First-principles data

Within HISS + transition-state theory with r2SCAN prefactors, oxygen vacancy in 2:1:3 amorphous In-Ga-Zn oxide (In:Ga:Zn cation ratio) (162-atom cell, configuration 7) (remark: a learned potential made the glass; not checked against measurements) is found to have an Ea(D) of the defect (q = +2, 100–400 °C) of 1.84 eV and a log₁₀(D₀ / cm² s⁻¹) for charge state +2, 100–400 °C of -0.2. Within HSE06 + transition-state theory with r2SCAN prefactors, oxygen vacancy in low-density amorphous InGaZnO4 (4.75 g/cm³) (168-atom cell, configuration 2) (remark: a learned potential made the glass; not checked against measurements; the highest saddle's energy is only estimated) is found to have an Ea(D) of the defect (q = +2, 100–400 °C) of 1.76 eV and a log₁₀(D₀ / cm² s⁻¹) for charge state +2, 100–400 °C of -0.8. oxygen vacancy in 1:4:1 amorphous In-Ga-Zn oxide (In:Ga:Zn cation ratio) (174-atom cell, configuration 1) was studied in HSE06 + transition-state theory with r2SCAN prefactors (remark: a learned potential made the glass; not checked against measurements; corrected for the glass's own relaxation; a lower path may be missing), where its Ea(D) of the defect (q = +2, 100–400 °C) equals 2.24 eV and its log₁₀(D₀ / cm² s⁻¹) for charge state +2, 100–400 °C equals -3.0. Within r2SCAN + transition-state theory, interstitial H in amorphous Ga2O3 (180-atom sample no. 7) (remark: a learned potential made the glass; the activation energy is too high, to judge by measurements) is found to have an Ea(D) of the defect (q = +1, 100–400 °C) of 1.10 eV and a log₁₀(D₀ / cm² s⁻¹) for charge state +1, 100–400 °C of -2.2.